We ran LDA on KRbSrCd₂S₄ [Cm, no. 8] (remark: doubtful: it includes the strain energy of another functional's geometry) and found that its energy of mixing from Rb2SrCd2S4 and K2SrCd2S4 in the C2/m structure is 1.094 meV/atom.
When ordered Hg₀.₂Zn₀.₈S [I4̄m2, no. 119] is calculated with r²SCAN+D4, the hole mass (harmonic mean over directions) is 0.400 m_e.
When Pt4Mg3In5 [P-43m] is calculated with PBEsol, the formation energy is -0.5 eV/atom.
We ran PBEsol on YInGa [P3m1, no. 156] and found that its elastic Debye temperature is 263.8 K.
When ordered IrAl₀.₅Ga₀.₅ [Fm3̄m, no. 225] is calculated with r2SCAN, the density is 14.67 g/cm³, the mean distance to the nearest neighbour is 2.606 Å, the lattice constant a is 6.017 Å and the mean distance from the Al site to its 8 nearest neighbours is 2.606 Å.
We ran SCAN on ordered Cs₀.₅K₀.₅CaSb [P4mm, no. 99] and found that its calculated band gap is 1.8 eV.
When ScInSe₃ [P2₁/m, no. 11] is calculated with PET-OMAD-S (machine-learned potential), the shear modulus (Hill average) is 14.40 GPa, the Young's modulus (Hill average) is 37.28 GPa, the Poisson's ratio (Hill average) is 0.294, the longitudinal speed of sound in a polycrystal is 3.162 km/s, the transverse speed of sound in a polycrystal is 1.708 km/s and the elastic Debye temperature is 189.9 K.
We ran PET-OMat-S (machine-learned potential) on Zr₂Co₂Ag [Immm, no. 71] (remark: without LO-TO splitting) and found that its highest zone-center phonon is 264 cm-1.